crystal; space group; system; functional; remark; result
Zr4SnC2As; P-6m2; P substituting for As, 1 in 4; GGA-PBEsol; -; energy of substitution -0.40 eV
(100)-oriented Ga₅Zn₂Ag₄ surface; C2/m, No. 12; film thickness 9.5 Å; r²SCAN; -; "mean distance to the closest neighbouring atom 2.591 Å; slab thickness d between the centres of the outermost atoms 7.815 Å; shortest interatomic distance d_min 2.502 Å"
Pt₄Ni₃Fe₂; Fmm2, No. 42; -; PET-OMat-S (machine-learned potential); -; ΔEf -0.17 eV/atom
GaAu₂MgBa; I4̄m2, No. 119; Ag dopant on an Au site (AgAu), 1/10 substitution; rMS-RPBEl; -; density of electronic states g(E) within roughly 0.4 eV on either side of the Fermi level 0.522 states/eV per atom
Al₃In₃PAs₅; Pm, No. 6; Zn dopant on an Al site (ZnAl) (next to 3 As and 1 P), 1/6 substitution; HSE; doubtful: it includes the strain energy of another functional's geometry; energy of substitution 1.38 eV
Cd2Zn2S3Se; R3m; (11-20) surface, 10.0 Å film; GGA-PBEsol; -; VBM depth below vacuum 5.86 eV
SnHg₂SiAs₄; I4̄, No. 82; -; HISS; doubtful: the gap is so narrow that the bands may be inverted; reciprocal of the direction-averaged inverse hole effective mass 0.044 m₀
Cu2HgGeS2Se2; Fmm2; (110) surface, 8.4 Å film; DFT-LDA; doubtful: it includes the strain energy of another functional's geometry; surface formation energy 0.72 J m-2